Simulation summary

Task: estimate the HSEsol result for SrY2S3 (space group P-3m1, No. 164) (P-3m1 order with 33% unlike pairs).
Answer: DOS near EF (about ±0.4 eV) 0.283 states/eV per atom

Task: estimate the MS0 result for Re3VS4Te4 (space group R3m, No. 160).
Answer: DOS near EF (about ±0.4 eV) 0.378 states/eV per atom

Task: estimate the DFT (LDA) result for Au5Al2 (space group C2/c, No. 15).
Answer: DOS near EF (about ±0.4 eV) 0.273 states/eV per atom

Q: What does DFT-r2SCAN give for V5Ge3 (space group P63/mcm) (+3% biaxial strain in the (0001) plane, other dimensions held) (remark: doubtful)?
A: The DOS near EF (about ±0.4 eV) is 0.712 states/eV per atom, the electron spin polarization in an energy window around EF is 22.32 %, the maximum local spin moment is 1.375 μ_B, the energy relative to the unstrained structure is 29.07 meV per atom and the mean in-plane stress (negative in compression) is 10.47 GPa.

Q: What does PBEsol+SOC give for Co4Au5 (space group I4/mmm, No. 139) (spins ferromagnetic)?
A: The DOS near EF (about ±0.4 eV) is 1.116 states/eV per atom, the maximum local spin moment is 1.806 μ_B and the largest magnitude of the atomic orbital moment μL is 0.069 μ_B.

Task: estimate the DFT-PBEsol result for CaHfN2 (space group Imma, No. 74) (P-1 order).
Answer: DOS near EF (about ±0.4 eV) 0.115 states/eV per atom and E − E(R-3m ordering) 154.0 meV per atom

Task: estimate the BEEF-vdW result for SnPTe3 (space group Pm, No. 6) (Pm order with 50% unlike pairs).
Answer: DOS near EF (about ±0.4 eV) 0.331 states/eV per atom

Task: estimate the DFT-PBEsol result for Ta2CrSi2C5 (space group P3m1, No. 156) (remark: doubtful).
Answer: DOS near EF (about ±0.4 eV) 0.330 states/eV per atom, electron spin polarization in an energy window around EF 1.03 % and maximum local spin moment 1.933 μ_B

Task: estimate the rev-vdW-DF2 result for Mo3TiS7Te (space group Pm, No. 6).
Answer: DOS near EF (about ±0.4 eV) 0.404 states/eV per atom

Q: What does DFT-r2SCAN give for Nb6V7 (space group R-3m, No. 166)?
A: The DOS near EF (about ±0.4 eV) is 1.019 states/eV per atom.

Task: estimate the DFT-PBEsol result for FePt6Ni (space group P4/mmm, No. 123) (+1.5% biaxial strain in the (001) plane).
Answer: DOS near EF (about ±0.4 eV) 1.258 states/eV per atom, electron spin polarization in an energy window around EF -16.55 %, maximum local spin moment 3.173 μ_B, energy relative to the unstrained structure 5.697 meV per atom and mean in-plane stress (negative in compression) 4.073 GPa

Q: What does rSCAN give for Al2Ni (space group I4/mcm, No. 140)?
A: The DOS near EF (about ±0.4 eV) is 0.373 states/eV per atom.